Simulation summary

crystal, space group, system, functional, remark, result
tsumoite (BiTe), -, [0001]–[11̄00] shear strain: +1.5%, PBE+D4, -, energy relative to the unstrained cell 0.935 meV/atom; shear stress 0.599 GPa
ScGaBi2O6, R3, +0.8% uniaxial strain along [11-20], GGA-PBE, -, "energy relative to the unstrained cell 0.265 meV/atom; uniaxial stress, positive in tension 0.947 GPa"
Ba2HfRuO6, P4/mmm, -0.8% biaxial strain in the (001) plane, GGA-PBEsol, not the ground state; doubtful, "energy relative to the unstrained cell 2.352 meV/atom; mean in-plane stress, positive in tension -3.237 GPa"
sellaite (MgF₂), -, -3.6% biaxial (001) strain at constant perpendicular cell length, r2SCAN+D3(BJ), -, "energy relative to the unstrained cell 23.53 meV/atom; mean in-plane stress, positive in tension -10.63 GPa"